Formula  System  Method  Remark  Log10 of the uptake rate on Ir(111) over that on SiO2 (150 °C)
bare Ir(111) as against amorphous SiO2 with 4.1 × 10¹⁴ OH/cm²  initial uptake of tricarbonyl(trimethylenemethane)ruthenium with no inhibitor, precursor pressure of 10 Pa  transition-state theory on rev-vdW-DF2//r2SCAN+rVV10 (no better than guessing on published processes)  this method missed its lab check on sticking probabilities; first steps on ideal surfaces, not a film's selectivity; one patch of a glass that a learned potential made; the reference surface relaxed to a lower form; the slab has a lower form; this approach missed its lab check on selectivity; uptake on Ir(111) may be too high  8.7